First-principles data

crystal; space group; theory; energy relative to the composition-weighted average of SiS2 and SiSe2 in their I-42d forms [meV per atom]
orthorhombic SiSeS; I212121, #24; DFT-PBEsol; 5.918